DFT results

compound, case, functional, remark, result
amorphous oxide of Ga and Zn in the atomic ratio 5:1, "Zn atom (bonded to 4 O; 2.44 Å from the defect) at interstitial H (charge +1; as a hydroxyl; nearest metals Zn at 2.4 Å, Ga at 2.6 Å, Ga at 2.6 Å, Zn at 2.8 Å and Zn at 2.8 Å)", HSE06 on r2SCAN geometries, such values missed their lab check; a learned potential made the glass, ⁶⁷Zn quadrupole coupling C_Q (eQV_zz/h) 33.2 MHz
amorphous In-Ga-Zn oxide (In:Ga:Zn = 1:3:2), "Zn atom (bonded to 4 O; 3.52 Å from the defect) at an O vacancy holding two H (charge 0; as two H on metals; the missing O was bonded to 2 In and 1 Ga; nearest metals In at 1.8 Å, Ga at 1.8 Å, In at 2.3 Å, Ga at 3.1 Å and Ga at 3.2 Å)", LAK on r2SCAN geometries, such values missed their lab check; a learned potential made the glass, ⁶⁷Zn quadrupole coupling C_Q (eQV_zz/h) 15.9 MHz
amorphous InGaZnO4 of low density (5.53 g/cm³), "Zn atom (bonded to 4 O; 2.46 Å from the defect) at interstitial H (charge -1; as a hydroxyl; nearest metals Zn at 2.4 Å, Zn at 2.5 Å, Zn at 2.7 Å, In at 3.2 Å and Ga at 3.3 Å)", HSE06 on r2SCAN geometries, "such values missed their lab check; a learned potential made the glass; it may ionize in a larger cell; metals trap two of the electrons, and in HSE06 such forms are almost never as stable as charge +1; includes a lasting rearrangement of the glass", ⁶⁷Zn quadrupole coupling C_Q (eQV_zz/h) 38.4 MHz
"amorphous mixed oxide of indium, gallium and zinc in the atomic proportions 1:2:1", "Zn atom (bonded to 4 O; 3.25 Å from the defect) at interstitial H (charge -1; as a hydroxyl; nearest metals Ga at 2.5 Å, Ga at 2.6 Å, Zn at 2.6 Å, In at 2.8 Å and Ga at 2.8 Å)", r²SCAN, "such values missed their lab check; a learned potential made the glass; it may ionize in a larger cell; metals trap two of the electrons, and in HSE06 such forms are almost never as stable as charge +1", ⁶⁷Zn quadrupole coupling C_Q (eQV_zz/h) 25.7 MHz; EFG asymmetry parameter η 0.33
amorphous oxide of In and Zn in the atomic ratio 1:3, "Zn atom (bonded to 4 O; 3.02 Å from the defect) at an O vacancy (charge 0; the missing O was bonded to 1 In and 3 Zn; nearest metals Zn at 1.7 Å, In at 1.9 Å, Zn at 1.9 Å, Zn at 2.2 Å and Zn at 3.0 Å)", HSE06 on r2SCAN geometries, such values missed their lab check; a learned potential made the glass; it may ionize in a larger cell, ⁶⁷Zn quadrupole coupling C_Q (eQV_zz/h) 21.7 MHz
"amorphous mixed oxide of indium, gallium and zinc in the atomic proportions 3:1:2", "Zn atom (bonded to 5 O; 3.40 Å from the defect) at an O vacancy holding two H (charge 0; as two H on metals; the missing O was bonded to 2 In and 1 Ga; nearest metals In at 1.8 Å, Ga at 2.1 Å, In at 2.4 Å, Ga at 3.1 Å and Zn at 3.4 Å)", r²SCAN, such values missed their lab check; a learned potential made the glass; includes a lasting rearrangement of the glass, ⁶⁷Zn quadrupole coupling C_Q (eQV_zz/h) 18.6 MHz; EFG asymmetry parameter η 0.63
amorphous In-Ga-Zn oxide (In:Ga:Zn = 5:1:6), "Zn atom (bonded to 4 O; 2.23 Å from the defect) at interstitial H (charge +1; as a hydroxyl; nearest metals Zn at 2.2 Å, Zn at 2.3 Å, Zn at 2.4 Å, In at 2.8 Å and In at 2.9 Å)", r²SCAN, such values missed their lab check; a learned potential made the glass, ⁶⁷Zn quadrupole coupling C_Q (eQV_zz/h) 16.7 MHz; EFG asymmetry parameter η 0.22
"amorphous mixed oxide of indium, gallium and zinc in the atomic proportions 1:1:4", "Zn atom (bonded to 5 O; 2.42 Å from the defect) at interstitial H (charge -1; as a hydroxyl; nearest metals Zn at 2.2 Å, Zn at 2.4 Å, Zn at 2.4 Å, Ga at 2.6 Å and In at 2.9 Å)", r²SCAN, "such values missed their lab check; a learned potential made the glass; it may ionize in a larger cell; metals trap two of the electrons, and in HSE06 such forms are almost never as stable as charge +1; the sign means little, as η is near 1", ⁶⁷Zn quadrupole coupling C_Q (eQV_zz/h) 14.9 MHz; EFG asymmetry parameter η 0.96